formula & space group & case & method & hole mass (harmonic mean over directions) [m_e] & energy relative to the unstrained cell [meV/atom] & uniaxial stress, positive in tension [GPa] \\
\hline
SnGe$_5$Se$_2$Te$_4$ & Cm & under uniaxial strain of -1% in the [001] direction & PBE & 0.246 & 0.755 & -0.863 \\